Computed values

crystal & method & remark & result \\
\hline
O vacancy in amorphous In–W–Zn–O with a cation ratio In:W:Zn of 3:1:2 & r²SCAN & a learned potential made the glass; not checked against measurements; the RPA puts such levels lower in energy; single trapped electrons weren't searched, and may be lower in hybrids; at some sites another trap is over 1 eV lower & standard deviation across sites of the ε(+2/0) level, with the +2 and 0 states at the same site 0.32 eV \\
interstitial O in amorphous Ga-Zn oxide (Ga:Zn = 1:2) & r²SCAN & a learned potential made the glass; not checked against measurements, and a related check on crystals missed & σ of ε(0/-2) over sites 0.19 eV; standard deviation over sites of the (0/-2) transition level above the valence band maximum 0.20 eV \\